Computed values

A Zn atom (bonded to 4 O; 3.42 Å from the defect) at an O vacancy holding one H (charge -1; as H on metal; the missing O was bonded to 1 Ga and 2 Zn; nearest metals Ga at 1.6 Å, Zn at 2.4 Å, Zn at 2.8 Å, Zn at 3.3 Å and Ga at 3.3 Å) in underdense amorphous InGaZnO4 of density 5.53 g/cm³ was studied in r2SCAN (remark: such values missed their lab check; a learned potential made the glass; metals trap two of the electrons, and in HSE06 such forms are almost never as stable as charge +1), where its ⁶⁷Zn quadrupole coupling constant (C_Q) equals 29.1 MHz and its EFG asymmetry parameter η equals 0.12.